At the DFT-LDA level, a neutral Ge vacancy in HfGeO4 (space group C2/c) (24-atom cell, from the pure elements) (remark: doubtful: it includes the strain energy of another functional's geometry) shows a formation energy E_f of 12.15 eV.

According to DFT-LDA, a sheet of InGaSSe (space group R3m) (3 layers) (remark: doubtful) has a valence band maximum below the vacuum level of 4.90 eV.